Calculated properties

DFT-r2SCAN run on AlVO4 (P-1) finished: exothermicity of the reaction with ice = 0.10 eV per molecule, first-step mass uptake from ice = 12.7 %
DFT-HSE06 run on CaNb2O6 (Pbcn) finished: exothermicity of the reaction with ice = 0.00 eV per molecule
r2SCAN+U run on Magnéli phase V₅O₉ (P1̄, triclinic) finished: exothermicity of the reaction with ice = 0.47 eV per molecule
DFT-r2SCAN run on theta-alumina (C2/m, monoclinic) (remark: the crystal is unstable) finished: exothermicity of the reaction with ice = 0.41 eV per molecule
r2SCAN+U run on Ca₂La₈Cr₅Ti₅O₃₀ (P1̄, triclinic) (remark: the crystal is unstable) finished: exothermicity of the reaction with ice = 1.36 eV per molecule
r2SCAN+U run on VP₂O₇ (C2/c, monoclinic) (remark: the crystal is unstable) finished: exothermicity of the reaction with ice = 0.26 eV per molecule
r2SCAN+U run on Ba₃CrO₆ (Cmc2₁, orthorhombic) (remark: the crystal is unstable) finished: exothermicity of the reaction with ice = 1.13 eV per molecule
r2SCAN+U run on Sr5Cr5O14 (Cm) (remark: the crystal is unstable) finished: exothermicity of the reaction with ice = 2.37 eV per molecule
r2SCAN+U run on ZrVO4 (P2/c) (remark: the crystal is unstable) finished: exothermicity of the reaction with ice = 0.14 eV per molecule
DFT-r2SCAN run on GaSiO₃ (P1, triclinic) (remark: the crystal is unstable) finished: exothermicity of the reaction with ice = 0.78 eV per molecule
r2SCAN+U run on Ba₂CrO₄ (P2₁/c, monoclinic) finished: exothermicity of the reaction with ice = 0.59 eV per molecule
DFT-r2SCAN run on cubic lanthanum oxide (Ia3̄, cubic) finished: exothermicity of the reaction with ice = 0.71 eV per molecule, first-step mass uptake from ice = 5.5 %
r2SCAN+U run on MgCrVO₄ (Imma, orthorhombic) (remark: the crystal is unstable) finished: exothermicity of the reaction with ice = 0.18 eV per molecule